First-principles data

- bare θ-TaN(0001), ending in Ta, ordered monolayer of the amine C6H7N (R-NH2 → RNH2*, R = phenyl), 3.84 molecules per nm², 2 per cell: optB88-vdW on rev-vdW-DF2 geometries (remark: this kind of calculation missed its lab check; such changes were mostly too negative; noisy by about 0.05 eV; a ring has leant over, and binds through its carbons) change in work function on coating -2.35 eV
- orthorhombic HfO2 (hafnium oxide) [Pca21], substitutional scandium on the hafnium site complexed with substitutional silicon on the hafnium site (Sc_{Hf}–Si_{Hf}), charge 0, spin 1/2, about C1 symmetry, nucleus: Hf with 7 O at 2.03 to 2.29 Å, 4.77 Å from the atom with the most spin: r2SCAN on HSE06 geometries (remark: a lower, rearranged state exists; the electron may be partly the host's own; the isotropic part lacks core polarization) isotropic ¹⁷⁷Hf hyperfine coupling a 2.11 MHz, axial ¹⁷⁷Hf hyperfine coupling b (A∥ = a + 2b) 0.38 MHz